Calculated properties

When orthorhombic Tl<sub>2</sub>HfO<sub>3</sub> [Cmcm] is calculated with DFT (PBEsol), the ΔH<sub>f</sub> is -1.92 eV per atom.